Within HSE06 hybrid DFT, a Sc-on-Nb substitution (ScNb) in NbRh in P4/mmm (site fraction 1/16) is found to have a density of states within about 0.4 eV of the Fermi level of 0.712 states/eV per atom.

Within AM05, PdAl2 in Fm-3m is found to have a density of states within about 0.4 eV of the Fermi level of 0.394 states/eV per atom.

Hf₂TaS₄Se₂ in P3m1 was studied in rVV10, where its density of states within about 0.4 eV of the Fermi level equals 0.289 states/eV per atom.

Mo₃Cu₄Al₄ in Cm was studied in r²SCAN+rVV10, where its density of states within about 0.4 eV of the Fermi level equals 0.476 states/eV per atom.